monoclinic ZrO2 in P21/c, Cl on O's site next to Sr on Zr's site, charge -2, spin 1/2, on the O site with 3 Zr at a mean 2.09 Å, about C1 symmetry by PBEsol on HSE06 geometries -> spin population summed over all Cl atoms 0.01 electrons, spin population summed over all O atoms 0.30 electrons, spin population summed over all Sr atoms 0.00 electrons, spin population summed over all Zr atoms 0.69 electrons